{"formula": "reaction [Fe(C3H4N2)(H2O)5]²⁺ ⇌ [Fe(C3H4N2)(OH)(H2O)4]⁺ + H⁺ in aqueous solution", "case": "ligand, in any protonation state: imidazole", "xc": "r2SCAN-D4/SMD//B3LYP-D4 with no outer waters and a literature proton hydration energy", "remark": "the same calculation in ωB97M-V/SMD missed its lab check; the method's mean absolute error on like measurements is 4.0 log units", "ionisation constant pKa at 25 °C": 8.6}
{"formula": "ZrO2:Ce (Pca2₁, Ce on 18.8% of cation sites)", "case": "stress-free, one quasi-random Zr26Ce6O64 cell, uniform polarization reversal with oxygen crossing the cation planes, through Pbcm", "xc": "DFT-LDA", "remark": "not checked against measurements", "ferroelectric switching energy barrier [meV per formula unit]": 126.4, "E_reversed − E_initial (dopants fixed in place) [meV per formula unit]": 0.9, "P_sp (half the switching charge along c) [μC cm⁻²]": 78.5}
{"formula": "tetragonal perovskite barium titanium oxide", "case": "substitutional niobium impurity at the titanium site", "xc": "hybrid DFT (HSE06)", "remark": "the perfect host is probably unstable at 0 K", "r_min(Nb–O), charge state q = +1 [Å]": 1.87, "displacement of Nb from the lattice site in charge state +1 [Å]": 0.07}
{"formula": "MeNH2 adsorbed on bare Ru(0001)", "case": "coverage 0.99 per nm², intact", "xc": "r2SCAN+rVV10", "remark": "this method missed its lab check", "E_ads (negative for stable adsorption) [eV]": -1.52}
{"formula": "wurtzite GaN", "sg": "P63mc", "case": "Fe on Ga's site, charge +1, 4 unpaired electrons, no free-carrier scattering, 1e20 defects/cm³", "xc": "PBEsol (partly with r2SCAN force constants) + T-matrix and Boltzmann transport", "remark": "the same calculation in r2SCAN missed its lab check on dopants that give free carriers; the defect's scattering is probably a little low; leaves out scattering by the defect's spin or reorientation; from a small supercell, whose images affect the defect strongly; sensitive to a small gap between the defect's levels", "average phonon-defect relaxation rate 1/τ at 1 THz, force-constant change only [ns⁻¹]": 0.25, "average phonon-defect relaxation rate 1/τ at 1.5 THz, force-constant change only [ns⁻¹]": 1.4, "average phonon-defect relaxation rate 1/τ at 2 THz, force-constant change only [ns⁻¹]": 4.5, "average phonon-defect relaxation rate 1/τ at 3 THz, force-constant change only [ns⁻¹]": 22, "average phonon-defect relaxation rate 1/τ at 4 THz, force-constant change only [ns⁻¹]": 52, "average phonon-defect relaxation rate 1/τ at 6 THz, force-constant change only [ns⁻¹]": 45}
{"formula": "bare AlN(10-10)", "case": "Ga atom (bonded to 3 C, and to N of the surface) of intact adsorbed GaMe3, coverage 1.08 per nm²", "xc": "HSE06 ΔSCF on r2SCAN+rVV10 geometries", "remark": "its lab check passed, but had no case like this; partly dissociated, with a bond stretched by over 18%; its calibration, in a metal, may not carry over; at best metastable, as a reacted form is lower", "Ga 2p3/2 core-level binding energy (CLBE, from the surface's pre-adsorption vacuum level, aligned to one measured peak) [eV]": 1121.89}
{"formula": "amorphous gallium zinc oxide with an atomic Ga:Zn ratio of 1:1", "case": "Ga atom (neighbours O at 1.82, 1.88 and 1.89 Å; nearest metal Zn at 3.16 Å; 1.81 Å from the defect) with the most spin in its sphere at an O vacancy (charge +1; the missing O was bonded to 2 Ga and 1 Zn; nearest metals Ga at 1.8 Å, Zn at 2.1 Å, Ga at 2.6 Å, Zn at 3.2 Å and Ga at 3.5 Å)", "xc": "HSE06 on r2SCAN geometries", "remark": "a learned potential made the glass; this form is never the stable one in HSE06", "s-like net spin within the atom's PAW radius [electrons]": 0.122, "p-projected spin density integrated over the atomic PAW sphere [electrons]": 0.119, "d component of the site-projected spin magnetisation (PAW sphere) [electrons]": 0.008}
{"formula": "amorphous InGaZnO4 with a low mass density of 5.24 g cm⁻³", "case": "O atom (neighbours Ga at 1.91 Å (which has 3 O), Zn at 1.93 Å (4 O), Zn at 2.02 Å (3 O), Zn at 2.09 Å (4 O); 2.68 Å from the defect) at an O vacancy holding one H (charge -1; as H on metal; the missing O was bonded to 1 In, 1 Ga and 1 Zn; nearest metals In at 1.5 Å, Ga at 1.7 Å, Zn at 1.9 Å, Zn at 3.4 Å and Zn at 3.4 Å)", "xc": "DFT (r2SCAN)", "remark": "such values missed their lab check; a learned potential made the glass; metals trap two of the electrons, and in HSE06 such forms are almost never as stable as charge +1", "¹⁷O quadrupolar coupling constant C_Q [MHz]": -3.02, "asymmetry parameter of the nuclear quadrupole interaction": 0.34}
{"formula": "single Cu adatom on Mo(110)-(2×1)-O with 0.5 ML of O in threefold hollow sites", "xc": "r2SCAN+rVV10", "remark": "this method missed its lab check on barriers", "E_d (hopping, easiest direction) [eV]": 0.347, "activation energy for surface diffusion by hopping, second-lowest-barrier direction [eV]": 1.267}
{"formula": "bare (111) face of platinum", "case": "full inhibitor layer of acetic acid (bound by AcOH → C2H3O2* + ½ H2), 1.67 nm² cell, 7.2 molecules per nm²", "xc": "rev-vdW-DF2//r2SCAN+rVV10", "remark": "r2SCAN+rVV10 missed its lab check on layers' densities and losses", "mean ΔE_rxn per molecule [eV]": -0.26, "re-adsorption reaction energy of the least strongly bound molecule [eV]": -0.08}
{"formula": "amorphous indium gallium oxide with an atomic In:Ga ratio of 1:1", "case": "Ga atom (bonded to 4 O at 1.84 to 1.85 Å), defect-free, quenched sample 4", "xc": "DFT (r2SCAN)", "remark": "such values missed their lab check; a learned potential made the glass", "⁷¹Ga NMR quadrupolar coupling parameter C_Q [MHz]": -9.4, "asymmetry parameter of the nuclear quadrupole interaction": 0.23}
{"formula": "gas-phase ion-pair formation e⁻ + SiCl3(OMe) → SiCl3⁻ + OCH3⁺ (rearranged) + e⁻", "xc": "PBE0-D3(BJ)//ωB97X-D3(BJ)", "remark": "not checked against measurements", "reaction threshold energy from thermochemistry at 0 K [eV]": 9.28}
{"formula": "bare Ru(0001) versus α-cristobalite SiO2(101) with 4.9 Cl per nm²", "case": "initial uptake of tricarbonyl(trimethylenemethane)ruthenium after the inhibitor (dimethylamino)trimethylsilane (100 Pa; a full layer wherever it stays), precursor at 10 Pa", "xc": "transition-state theory on optB88-vdW//r2SCAN+rVV10 (no better than guessing on published processes)", "remark": "r2SCAN+rVV10 missed its lab check on sticking probabilities; first steps on ideal surfaces, not a film's selectivity; this approach missed its lab check on selectivity; uptake on Ru(0001) is rough", "log10 of the uptake rate on Ru(0001) over that on chlorinated cristobalite (150 °C)": 3.3, "log10 of the uptake rate on Ru(0001) over that on chlorinated cristobalite (250 °C)": 2.2, "log10 of the uptake rate on Ru(0001) over that on chlorinated cristobalite (350 °C)": 1.5}
{"formula": "lutetium-doped zinc blende Ga0.75Sc0.25N, 16.7 at.% on the cation sublattice", "case": "stress-free, one quasi-random Ga28Sc12Lu8N48 cell", "xc": "r2SCAN+rVV10", "remark": "not checked against measurements", "a-axis lattice parameter [Å]": 4.683}
{"formula": "gas-phase ion-pair formation e⁻ + P(OEt)3 → P(OEt)2⁺ + OEt⁻ + e⁻", "xc": "ωB97M-V//ωB97X-D3(BJ)", "remark": "not checked against measurements", "reaction threshold energy from thermochemistry at 0 K [eV]": 8.52}
{"formula": "clean wurtzite ZnO(10-10) surface", "case": "etch step CHF3(g) → CHF2 (on 1 O) + F (on 2 Zn) (CHF3 breaking its C-F bond), 1.34 nm² cell", "xc": "transition-state theory on r2SCAN+rVV10", "remark": "not checked against measurements; a lower path may exist", "decadic logarithm of the barrier-crossing frequency per vacant site in s⁻¹ from the gas at 1 Torr and 25 °C": -23.5, "decadic logarithm of the barrier-crossing frequency per vacant site in s⁻¹ from the gas at 1 Torr and 250 °C": -12.5, "decadic logarithm of the barrier-crossing frequency per vacant site in s⁻¹ from the gas at 1 Torr and 600 °C": -6.5, "base-10 logarithm of the first-order rate constant in s⁻¹ for reaction of the adsorbed reactant at 25 °C": -22.5, "base-10 logarithm of the first-order rate constant in s⁻¹ for reaction of the adsorbed reactant at 250 °C": -7.5, "base-10 logarithm of the first-order rate constant in s⁻¹ for reaction of the adsorbed reactant at 600 °C": 0.6}